DFT results

compound; case; theory; remark; mean ICOHP per F–La bond, added F with 3 La neighbours [eV]; mean F-La bond order (ICOBI) for added F bonded to 3 La
a rearranged form of hydroxylated hexagonal La2O3(0001), with OH, after replacing 2.5 OH per nm² by F; 1.20 nm² cell; r2SCAN+rVV10; from a provisional projection; -2.69; 0.30